Calculated properties

MACE-MPA-0 (machine-learned potential) gives LiP3O8 in C2/m (remark: doubtful: it relaxed to a cell whose proportions differ from the given one's by over 8%) a formation energy of -2.18 eV/atom.
SCAN gives CuAlSe2 in P42/m (remark: doubtful: it includes the strain energy of another functional's geometry) a formation energy of -0.60 eV/atom.
GGA-PBEsol gives HfPdNiAl in P-6m2 a formation energy of -0.73 eV/atom.
SevenNet-l3i5 (machine-learned potential) predicts that Ti₆CSe₂ in C2/m, no. 12 has a formation energy of -0.85 eV/atom.
Experiment gives CdSe (hexagonal, P63mc) a formation enthalpy of -136 kJ/mol. HSE06+D3(BJ) predicts that CdSe in P6₃/mmc, no. 194 (started as C2/m) has a formation energy of -0.59 eV/atom.
AM05 predicts that Al₅Co₄Ru in P4/mmm, no. 123 (remark: doubtful: it includes the strain energy of another functional's geometry) has a formation energy of -0.62 eV/atom.
GGA-PBEsol predicts that Ag₂CaSe₄ in I4₁/a, no. 88 has a formation energy of -0.49 eV/atom.
GGA-PBEsol gives HfPb₂Se₄ in I4/mmm, no. 139 a formation energy of -0.62 eV/atom.
HSE gives ZrScC4 in P6/mmm a formation energy of 0.64 eV/atom.
HSE06+D3(BJ) gives Nb2VReS8 in Imm2 a formation energy of -1.11 eV/atom.
HSE gives Co₁₂La in I4/mmm, no. 139 (remark: doubtful: it includes the strain energy of another functional's geometry) a formation energy of -0.10 eV/atom.
SCAN gives AlB₆As₇ in R3, no. 146 (remark: doubtful: it includes the strain energy of another functional's geometry) a formation energy of -0.08 eV/atom.